First-principles data

Crystal; Case; Functional; Remark; Energy relative to the polar form [meV per 4-atom cell]
SnS-type single-layer SiGeSeTe (top sublayer Si + Te, bottom sublayer Ge + Se); displacement oriented along the diagonal, cell and atoms relaxed; r2SCAN+rVV10; "not checked against measurements; the gap closes away from the polar form, so it's sensitive to the k-mesh"; 47.43
an SnS-type monolayer of SnSiSeTe (Si and Te above, Sn and Se below); in a form with no polar shift, on the polar form's lattice; r2SCAN+rVV10; "not checked against measurements; the gap closes away from the polar form, so it's sensitive to the k-mesh"; 150.01